Calculated properties

[r2SCAN meta-GGA] MgFBr in P63/mmc, +1.2% uniaxial strain along [1-100]: V/N = 23.0 Å³ per atom
[DFT (PBE)] Si8C7Ge in Pm, -1.2% uniaxial strain along [001]: V/N = 11.5 Å³ per atom